{"formula": "AlMn₃", "sg": "P4/mmm", "xc": "RPA@r2SCAN", "energy of formation [eV/atom]": -0.10}
{"formula": "In₂B₂NAs₃", "sg": "Amm2", "xc": "vdW-DF3-opt1", "energy of formation [eV/atom]": 0.16}